According to PBEsol on HSE06 geometries, the model's 3 O atoms bonded to two Hf and one Si in the amorphous SiO2 on the channel's upper face in a stack of HfO2/SiO2 on s-Si0.5Ge0.5(001) (pseudomorphic to Si) (remark: atoms' shifts narrowly missed their lab check; one small model of the interface; the alloy is an ordered stand-in) has a mean initial-state O 1s chemical shift referenced to the average binding energy in the interior of the amorphous SiO2 on the upper channel surface of 0.10 eV, a lowest initial-state O 1s chemical shift referenced to the average binding energy in the interior of the amorphous SiO2 on the upper channel surface of -0.09 eV and a maximum initial-state (IS) O 1s core-level binding-energy shift, with zero at the mean line inside the a-SiO2 film on the top surface of the channel of 0.37 eV.

At the r2SCAN level, the 14 O atoms (those within 4 Å of the defect) at an O vacancy (charge 0; the missing O was bonded to 3 Ga; nearest metals Ga at 1.5 Å, Ga at 1.7 Å, Ga at 2.9 Å, Ga at 3.0 Å and Zn at 3.5 Å) in amorphous Ga-Zn oxide (Ga:Zn = 5:1) (remark: not checked against measurements; a learned potential made the glass) shows a mean initial-state ΔE_B(O 1s) relative to the same atoms with no defect of -0.06 eV.

At the r2SCAN level, the 9 O atoms (those within 4 Å of the defect) at an O vacancy (charge 0; the missing O was bonded to 2 Ga and 1 Zn; nearest metals Zn at 1.6 Å, Ga at 1.7 Å, Ga at 2.4 Å, Ga at 3.1 Å and Ga at 3.2 Å) in amorphous gallium zinc oxide with an atomic Ga:Zn ratio of 2:1 (remark: not checked against measurements; a learned potential made the glass) shows a mean initial-state ΔE_B(O 1s) relative to the same atoms with no defect of 0.01 eV.

According to r2SCAN, the 15 O atoms (those within 4 Å of the defect) at an O vacancy with one H 2.2 Å away (charge -1; as H on metal; the missing O was bonded to 2 In and 1 Zn; the metals nearest to the vacant site are Zn at 1.7 Å, In at 2.0 Å, In at 2.4 Å, Zn at 2.9 Å and Ga at 3.5 Å) in non-crystalline In–Ga–Zn oxide with [In]:[Ga]:[Zn] = 2:1:2 (remark: not checked against measurements; a learned potential made the glass; metals trap two of the electrons, and in HSE06 such forms are almost never as stable as charge +1; without the cell's charged background, about 0.2 eV higher per unit of positive charge) has a mean initial-state ΔE_B(O 1s) relative to the same atoms with no defect of 0.18 eV.

According to r2SCAN, the 14 O atoms (those within 4 Å of the defect) at an O vacancy (charge 0; the missing O was bonded to 3 Ga; nearest metals Ga at 1.4 Å, Ga at 1.6 Å, Ga at 2.8 Å, Ga at 3.2 Å and Ga at 3.4 Å) in amorphous indium gallium oxide with an atomic In:Ga ratio of 1:5 (remark: not checked against measurements; a learned potential made the glass) has a mean initial-state ΔE_B(O 1s) relative to the same atoms with no defect of -0.02 eV.

At the r2SCAN level, the 13 O atoms (those within 4 Å of the defect) at interstitial H (charge -1; as H on metal; nearest metals Zn at 1.6 Å, Zn at 1.8 Å, Zn at 2.6 Å, Ga at 2.9 Å and Ga at 3.4 Å) in non-crystalline In–Ga–Zn oxide with [In]:[Ga]:[Zn] = 1:3:6 (remark: not checked against measurements; a learned potential made the glass; usually not the lowest form at this charge; includes a lasting rearrangement of the glass; without the cell's charged background, about 0.2 eV higher per unit of positive charge) shows a mean initial-state ΔE_B(O 1s) relative to the same atoms with no defect of -0.08 eV.

According to r2SCAN, the 13 non-hydroxyl O atoms (those within 4 Å of the defect) at interstitial H (charge +1; as a hydroxyl; nearest metals Zn at 2.4 Å, Ga at 2.5 Å, Zn at 2.6 Å, Zn at 2.6 Å and Zn at 2.8 Å) in amorphous gallium zinc oxide with an atomic Ga:Zn ratio of 1:5 (remark: not checked against measurements; a learned potential made the glass; includes a lasting rearrangement of the glass; without the cell's charged background, about 0.2 eV higher per unit of positive charge) has a mean initial-state ΔE_B(O 1s) relative to the same atoms with no defect of 0.00 eV.

According to r2SCAN, the 15 non-hydroxyl O atoms (those within 4 Å of the defect) at interstitial H (charge +1; as a hydroxyl; nearest metals In at 2.5 Å, Zn at 2.5 Å, Zn at 2.8 Å, In at 2.9 Å and In at 3.0 Å) in non-crystalline In–Ga–Zn oxide with [In]:[Ga]:[Zn] = 3:2:1 (remark: not checked against measurements; a learned potential made the glass; without the cell's charged background, about 0.2 eV higher per unit of positive charge) has a mean initial-state ΔE_B(O 1s) relative to the same atoms with no defect of 0.10 eV.

According to r2SCAN, the 11 O atoms (those within 4 Å of the defect) at an O vacancy (charge 0; the missing O was bonded to 3 In; nearest metals In at 1.9 Å, In at 2.0 Å, In at 2.5 Å, Zn at 3.0 Å and Zn at 3.1 Å) in amorphous indium zinc oxide with an atomic In:Zn ratio of 2:1 (remark: not checked against measurements; a learned potential made the glass) has a mean initial-state ΔE_B(O 1s) relative to the same atoms with no defect of 0.06 eV.

According to r2SCAN, the 18 O atoms (those within 4 Å of the defect) at an O vacancy holding two H (charge 0; as two H on metals; the missing O was bonded to 4 In; nearest metals In at 2.1 Å, In at 2.2 Å, In at 2.4 Å, In at 2.9 Å and In at 3.9 Å) in a-In2O3 (remark: not checked against measurements; a learned potential made the glass) has a mean initial-state ΔE_B(O 1s) relative to the same atoms with no defect of -0.08 eV.

According to r2SCAN, the 15 non-hydroxyl O atoms (those within 4 Å of the defect) at interstitial H (charge -1; as a hydroxyl; nearest metals Ga at 2.4 Å, Ga at 2.5 Å, Ga at 2.7 Å, Ga at 3.3 Å and Ga at 3.3 Å) in amorphous Ga2O3 (remark: not checked against measurements; a learned potential made the glass; metals trap two of the electrons; includes a lasting rearrangement of the glass; without the cell's charged background, about 0.2 eV higher per unit of positive charge) has a mean initial-state ΔE_B(O 1s) relative to the same atoms with no defect of -0.19 eV.

At the r2SCAN level, the 20 O atoms (those within 4 Å of the defect) at an O vacancy with one H 3.9 Å away (charge -1; as H on metal; the missing O was bonded to 2 Ga and 1 Zn; the metals nearest to the vacant site are Ga at 1.3 Å, Ga at 2.1 Å, In at 2.1 Å, Ga at 3.3 Å and Ga at 3.4 Å) in non-crystalline In–Ga–Zn oxide with [In]:[Ga]:[Zn] = 1:2:1 (remark: not checked against measurements; a learned potential made the glass; metals trap two of the electrons, and in HSE06 such forms are almost never as stable as charge +1; without the cell's charged background, about 0.2 eV higher per unit of positive charge) shows a mean initial-state ΔE_B(O 1s) relative to the same atoms with no defect of -0.14 eV.

According to r2SCAN, the 15 O atoms (those within 4 Å of the defect) at an O vacancy holding one H (charge +1; as H on metal; the missing O was bonded to 2 Ga and 1 Zn; nearest metals Ga at 1.7 Å, Ga at 1.7 Å, Zn at 2.6 Å, Ga at 3.5 Å and Zn at 3.5 Å) in non-crystalline In–Ga–Zn oxide with [In]:[Ga]:[Zn] = 2:3:1 (remark: not checked against measurements; a learned potential made the glass; includes a lasting rearrangement of the glass; without the cell's charged background, about 0.2 eV higher per unit of positive charge) has a mean initial-state ΔE_B(O 1s) relative to the same atoms with no defect of 0.08 eV.

According to r2SCAN, the 10 O atoms (those within 4 Å of the defect) at an O vacancy (charge 0; the missing O was bonded to 1 In and 3 Zn; nearest metals Zn at 1.5 Å, Zn at 1.5 Å, In at 2.1 Å, Zn at 2.5 Å and Zn at 3.0 Å) in amorphous indium zinc oxide with an atomic In:Zn ratio of 1:3 (remark: not checked against measurements; a learned potential made the glass; it may ionize in a larger cell) has a mean initial-state ΔE_B(O 1s) relative to the same atoms with no defect of 0.04 eV.

At the r2SCAN level, the 12 O atoms (those within 4 Å of the defect) at an O vacancy (charge +2; the missing O was bonded to 1 In and 3 Zn; nearest metals Zn at 1.9 Å, Zn at 2.3 Å, In at 2.3 Å, Zn at 2.6 Å and Zn at 2.9 Å) in amorphous In-Zn oxide (In:Zn = 1:2) (remark: not checked against measurements; a learned potential made the glass; without the cell's charged background, about 0.2 eV higher per unit of positive charge) shows a mean initial-state ΔE_B(O 1s) relative to the same atoms with no defect of 0.09 eV.

According to r2SCAN, the 14 O atoms (those within 4 Å of the defect) at an O vacancy (charge 0; the missing O was bonded to 4 In; nearest metals In at 1.8 Å, In at 2.0 Å, In at 2.4 Å, In at 2.7 Å and In at 3.9 Å) in amorphous In-Ga-Zn oxide (In:Ga:Zn = 10:1:1) (remark: not checked against measurements; a learned potential made the glass) has a mean initial-state ΔE_B(O 1s) relative to the same atoms with no defect of 0.05 eV.

According to r2SCAN, the 13 O atoms (those within 4 Å of the defect) at an O vacancy (charge 0; the missing O was bonded to 4 Zn; nearest metals Zn at 1.6 Å, Zn at 1.7 Å, Zn at 1.8 Å, Zn at 1.8 Å and Ga at 3.5 Å) in non-crystalline In–Ga–Zn oxide with [In]:[Ga]:[Zn] = 1:1:4 (remark: not checked against measurements; a learned potential made the glass) has a mean initial-state ΔE_B(O 1s) relative to the same atoms with no defect of 0.02 eV.

At the r2SCAN level, the 12 non-hydroxyl O atoms (those within 4 Å of the defect) at interstitial H (charge -1; as a hydroxyl; nearest metals Zn at 2.3 Å, Ga at 2.3 Å, In at 2.5 Å, Ga at 2.8 Å and Ga at 3.0 Å) in non-crystalline In–Ga–Zn oxide with [In]:[Ga]:[Zn] = 1:4:1 (remark: not checked against measurements; a learned potential made the glass; metals trap two of the electrons, and in HSE06 such forms are almost never as stable as charge +1; without the cell's charged background, about 0.2 eV higher per unit of positive charge) shows a mean initial-state ΔE_B(O 1s) relative to the same atoms with no defect of -0.11 eV.

According to r2SCAN, the 14 O atoms (those within 4 Å of the defect) at an O vacancy holding one H (charge -1; as H on metal; the missing O was bonded to 2 In and 2 Zn; nearest metals Zn at 1.7 Å, Zn at 1.9 Å, In at 2.4 Å, Zn at 2.5 Å and Ga at 3.2 Å) in amorphous In-Ga-Zn oxide (In:Ga:Zn = 3:1:1) (remark: not checked against measurements; a learned potential made the glass; it may ionize in a larger cell; metals trap two of the electrons, and in HSE06 such forms are almost never as stable as charge +1; includes a lasting rearrangement of the glass; without the cell's charged background, about 0.2 eV higher per unit of positive charge) has a mean initial-state ΔE_B(O 1s) relative to the same atoms with no defect of 0.02 eV.

At the r2SCAN level, the 13 O atoms (those within 4 Å of the defect) at interstitial H (charge -1; as H on metal; nearest metals Zn at 1.7 Å, In at 1.9 Å, Zn at 2.9 Å, Zn at 3.4 Å and Ga at 3.5 Å) in amorphous In-Ga-Zn oxide (In:Ga:Zn = 2:1:3) (remark: not checked against measurements; a learned potential made the glass; usually not the lowest form at this charge; includes a lasting rearrangement of the glass; without the cell's charged background, about 0.2 eV higher per unit of positive charge) shows a mean initial-state ΔE_B(O 1s) relative to the same atoms with no defect of -0.05 eV.

According to r2SCAN, the 10 non-hydroxyl O atoms (those within 4 Å of the defect) at interstitial H (charge -1; as a hydroxyl; nearest metals Zn at 2.5 Å, Ga at 2.5 Å, Zn at 2.5 Å, Ga at 2.6 Å and Ga at 3.0 Å) in amorphous Ga-Zn oxide (Ga:Zn = 1:1) (remark: not checked against measurements; a learned potential made the glass; metals trap two of the electrons; includes a lasting rearrangement of the glass; without the cell's charged background, about 0.2 eV higher per unit of positive charge) has a mean initial-state ΔE_B(O 1s) relative to the same atoms with no defect of 0.00 eV.

At the r2SCAN level, the 17 O atoms (those within 4 Å of the defect) at an O vacancy with one H 2.5 Å away (charge -1; as H on metal; the missing O was bonded to 2 In and 2 Zn; the metals nearest to the vacant site are In at 1.7 Å, Zn at 1.8 Å, In at 2.1 Å, Zn at 2.3 Å and Ga at 3.4 Å) in InGaZnO4 in a low-density amorphous state at 5.24 g/cm³ (remark: not checked against measurements; a learned potential made the glass; it may ionize in a larger cell; metals trap two of the electrons, and in HSE06 such forms are almost never as stable as charge +1; without the cell's charged background, about 0.2 eV higher per unit of positive charge) shows a mean initial-state ΔE_B(O 1s) relative to the same atoms with no defect of -0.14 eV.

At the r2SCAN level, the 21 O atoms (those within 4 Å of the defect) at an O vacancy with one H 3.7 Å away (charge -1; as H on metal; the missing O was bonded to 1 In, 1 Ga and 1 Zn; the metals nearest to the vacant site are In at 2.2 Å, In at 2.6 Å, Ga at 3.3 Å, Zn at 3.6 Å and Ga at 3.8 Å) in non-crystalline In–Ga–Zn oxide with [In]:[Ga]:[Zn] = 2:1:1 (remark: not checked against measurements; a learned potential made the glass; it may ionize in a larger cell; metals trap two of the electrons, and in HSE06 such forms are almost never as stable as charge +1; includes a lasting rearrangement of the glass; without the cell's charged background, about 0.2 eV higher per unit of positive charge) shows a mean initial-state ΔE_B(O 1s) relative to the same atoms with no defect of -0.07 eV.

According to r2SCAN, the 13 O atoms (those within 4 Å of the defect) at an O vacancy (charge +2; the missing O was bonded to 3 In and 1 Ga; nearest metals In at 2.2 Å, Ga at 2.2 Å, In at 2.3 Å, In at 2.5 Å and In at 3.3 Å) in amorphous In-Ga oxide (In:Ga = 3:1) (remark: not checked against measurements; a learned potential made the glass; the structure isn't a minimum in HSE06; without the cell's charged background, about 0.2 eV higher per unit of positive charge) has a mean initial-state ΔE_B(O 1s) relative to the same atoms with no defect of 0.45 eV.

According to r2SCAN, the 13 O atoms (those within 4 Å of the defect) at an O vacancy holding one H (charge -1; as H on metal; the missing O was bonded to 1 In and 3 Zn; nearest metals Zn at 1.6 Å, Zn at 1.9 Å, In at 2.1 Å, Zn at 2.5 Å and Zn at 3.1 Å) in amorphous indium zinc oxide with an atomic In:Zn ratio of 1:5 (remark: not checked against measurements; a learned potential made the glass; it may ionize in a larger cell; metals trap two of the electrons, and in HSE06 such forms are almost never as stable as charge +1; without the cell's charged background, about 0.2 eV higher per unit of positive charge) has a mean initial-state ΔE_B(O 1s) relative to the same atoms with no defect of -0.18 eV.

According to r2SCAN, the 9 O atoms (those within 4 Å of the defect) at interstitial H (charge -1; as H on metal; nearest metals Zn at 1.6 Å, Zn at 1.7 Å, Zn at 2.3 Å, Zn at 2.5 Å and Ga at 2.9 Å) in amorphous gallium zinc oxide with an atomic Ga:Zn ratio of 1:2 (remark: not checked against measurements; a learned potential made the glass; usually not the lowest form at this charge; without the cell's charged background, about 0.2 eV higher per unit of positive charge) has a mean initial-state ΔE_B(O 1s) relative to the same atoms with no defect of -0.14 eV.

At the r2SCAN level, the 13 O atoms (those within 4 Å of the defect) at an O vacancy holding one H (charge +1; as H on metal; the missing O was bonded to 3 In and 1 Ga; nearest metals Ga at 1.9 Å, In at 2.3 Å, In at 2.6 Å, In at 2.7 Å and Ga at 3.6 Å) in amorphous indium gallium oxide with an atomic In:Ga ratio of 1:1 (remark: not checked against measurements; a learned potential made the glass; without the cell's charged background, about 0.2 eV higher per unit of positive charge) shows a mean initial-state ΔE_B(O 1s) relative to the same atoms with no defect of 0.18 eV.

At the r2SCAN level, the 17 O atoms (those within 4 Å of the defect) at an O vacancy with one H 2.0 Å away (charge -1; as H on metal; the missing O was bonded to 3 In; the metals nearest to the vacant site are In at 1.7 Å, In at 1.7 Å, In at 2.2 Å, Ga at 3.6 Å and Ga at 3.6 Å) in non-crystalline In–Ga–Zn oxide with [In]:[Ga]:[Zn] = 3:1:2 (remark: not checked against measurements; a learned potential made the glass; metals trap two of the electrons, and in HSE06 such forms are almost never as stable as charge +1; without the cell's charged background, about 0.2 eV higher per unit of positive charge) shows a mean initial-state ΔE_B(O 1s) relative to the same atoms with no defect of -0.08 eV.

At the r2SCAN level, the 18 O atoms (those within 4 Å of the defect) at an O vacancy with one H 2.5 Å away (charge -1; as H on metal; the missing O was bonded to 3 In and 1 Zn; the metals nearest to the vacant site are In at 1.6 Å, In at 1.8 Å, Zn at 2.7 Å, In at 2.7 Å and In at 3.3 Å) in non-crystalline In–Ga–Zn oxide with [In]:[Ga]:[Zn] = 5:1:3 (remark: not checked against measurements; a learned potential made the glass; metals trap two of the electrons, and in HSE06 such forms are almost never as stable as charge +1; without the cell's charged background, about 0.2 eV higher per unit of positive charge) shows a mean initial-state ΔE_B(O 1s) relative to the same atoms with no defect of -0.15 eV.

According to r2SCAN, the 16 O atoms (those within 4 Å of the defect) at an O vacancy with one H 2.9 Å away (charge -1; as H on metal; the missing O was bonded to 3 In and 1 Zn; the metals nearest to the vacant site are In at 1.9 Å, In at 2.1 Å, Zn at 2.2 Å, In at 2.2 Å and In at 3.6 Å) in non-crystalline In–Ga–Zn oxide with [In]:[Ga]:[Zn] = 4:1:1 (remark: not checked against measurements; a learned potential made the glass; it may ionize in a larger cell; metals trap two of the electrons, and in HSE06 such forms are almost never as stable as charge +1; without the cell's charged background, about 0.2 eV higher per unit of positive charge) has a mean initial-state ΔE_B(O 1s) relative to the same atoms with no defect of -0.06 eV.

According to r2SCAN, the 11 O atoms (those within 4 Å of the defect) at interstitial H (charge -1; as H on metal; nearest metals Ga at 1.6 Å, In at 1.9 Å, Ga at 2.9 Å, Ga at 3.3 Å and In at 3.6 Å) in amorphous indium gallium oxide with an atomic In:Ga ratio of 1:2 (remark: not checked against measurements; a learned potential made the glass; usually not the lowest form at this charge; without the cell's charged background, about 0.2 eV higher per unit of positive charge) has a mean initial-state ΔE_B(O 1s) relative to the same atoms with no defect of 0.00 eV.